*MoO2Cl2 → *MoOCl2 + *O on NH*-precovered Mo(110), 7.1 NH* nm⁻², in-plane cell area 1.12 nm² / harmonic transition-state theory on optB88-vdW//rev-vdW-DF2 (remark: the same calculation in rev-vdW-DF2 missed its lab check on clean surfaces' barriers; the layer has a lower arrangement that the search missed; the layer rearranges into a higher form than its reference, and a lower one may exist; the search may have missed a lower arrangement of the layer; may be too fast, as any rise to the separated fragments isn't counted) / log10(sr) at 300 °C, with sr the reactive sticking coefficient without blocking by the layer 0.0
surface reaction Rh(acac)3(ads) → Rh(acac)2(ads) + acac(ads) on Rh(111) at an initial O coverage of 5.1 nm⁻², 1.57 nm² cell, acac: acetylacetonate / harmonic transition-state theory on rev-vdW-DF2 (remark: this method missed its lab check on clean surfaces' barriers; any barrier to entering the layer is left out; DFT didn't follow the whole path; may be too fast, as any rise to the separated fragments isn't counted) / log10(sr) at 300 °C, with sr the reactive sticking coefficient without blocking by the layer -4.8
reaction Cu(acac)2* → Cu(CH3C(O)CHC(CH2)O)(acac)* + H* on Al-terminated θ-CuAl2(001) precovered with 2.7 CH3CH(CH2)CH3 per nm², 1.83 nm² cell, acac: acetylacetonate / harmonic transition-state theory on optB88-vdW//rev-vdW-DF2 (remark: the same calculation in rev-vdW-DF2 missed its lab check on clean surfaces' barriers; the surface itself rearranges; the search may have missed a lower arrangement of the layer; may be too fast, as any rise to the separated fragments isn't counted) / log10(sr) at 300 °C, with sr the reactive sticking coefficient without blocking by the layer 0.0
the reaction AlH3(N(CH3)3)* → AlH3* + N(CH3)3* on Al/Ni-terminated NiAl(110) precovered with 6.4 Cl per nm², 0.94 nm² cell / harmonic transition-state theory on rev-vdW-DF2 (remark: this method missed its lab check on clean surfaces' barriers; the search may have missed a lower arrangement of the layer; only an estimate, as no saddle converged; may be too fast, as any rise to the separated fragments isn't counted) / log10(sr) at 300 °C, with sr the reactive sticking coefficient without blocking by the layer 0.0
reaction SiH3Cl* → SiH3* + Cl* on Si-terminated NiSi2(111) precovered with 3.3 (EtCp) per nm², in-plane cell area 1.54 nm² / harmonic transition-state theory on RPBE//rev-vdW-DF2 (remark: the layer has a lower arrangement that the search missed; the barrier may be too high, as the path starts above the reactants' lowest state; the surface itself rearranges; the search may have missed a lower arrangement of the layer) / log10(sr) at 300 °C, with sr the reactive sticking coefficient without blocking by the layer -22.0
reaction Ru(C6H6)(chd)* → Ru(cyclo[CH2CHCHCHCHCH])(C6H6)* + H* on Ru(0001) precovered with 7.5 O per nm², 1.59 nm² cell, chd: 1,3-cyclohexadiene / harmonic transition-state theory on RPBE//rev-vdW-DF2 (remark: any barrier to entering the layer is left out; may be too fast, as any rise to the separated fragments isn't counted) / log10(sr) at 300 °C, with sr the reactive sticking coefficient without blocking by the layer -18.3
splitting of adsorbed O2 into 2 adsorbed oxygen atoms on the silicon-terminated (112) face of tetragonal MoSi2 already carrying 7.3 oxygen atoms per square nanometer, in-plane cell area 1.24 nm² / harmonic transition-state theory on RPBE//rev-vdW-DF2 (remark: the layer has a lower arrangement that the search missed; the surface itself rearranges; counts from the reactant's rearranged layer; the top may be too high, as its layer is in a higher form than the reactant's; may include a further rebuilding of the surface; any barrier to entering the layer is left out) / log10(sr) at 300 °C, with sr the reactive sticking coefficient without blocking by the layer 0.0
reaction AlH3(N(CH3)3)* → AlH2(N(CH3)3)* + H* on Al-terminated RuAl(100) precovered with 2.5 acac per nm², 1.61 nm² cell, acac: acetylacetonate / harmonic transition-state theory on RPBE//rev-vdW-DF2 (remark: may be too fast, as any rise to the separated fragments isn't counted) / log10(sr) at 300 °C, with sr the reactive sticking coefficient without blocking by the layer -16.3
the reaction Ir(MeCp)(cod)* → Ir(cyclo[CCH2CH2CHCHCH2CH2CH])(MeCp)* + H* on Ir(111) precovered with 5.6 NH per nm², 1.61 nm² cell, cod: 1,5-cyclooctadiene / harmonic transition-state theory on RPBE//rev-vdW-DF2 (remark: the layer has a lower arrangement that the search missed; the search may have missed a lower arrangement of the layer; any barrier to entering the layer is left out; may be too fast, as any rise to the separated fragments isn't counted) / log10(sr) at 300 °C, with sr the reactive sticking coefficient without blocking by the layer -22.8
reaction TiBr4* → TiBr3* + Br* on Si-terminated C54-TiSi2(111) precovered with 8.8 Br per nm², in-plane cell area 1.36 nm² / harmonic transition-state theory on r2SCAN+rVV10//rev-vdW-DF2 (remark: the same calculation in rev-vdW-DF2 missed its lab check on clean surfaces' barriers; the layer has a lower arrangement that the search missed; the barrier may be too high, as the path starts above the reactants' lowest state; the surface itself rearranges; the layer rearranges into a higher form than its reference, and a lower one may exist; the search may have missed a lower arrangement of the layer; may include a further rebuilding of the surface; the layer is metastable; DFT didn't follow the whole path; may be too fast, as any rise to the separated fragments isn't counted) / log10(sr) at 300 °C, with sr the reactive sticking coefficient without blocking by the layer -25.5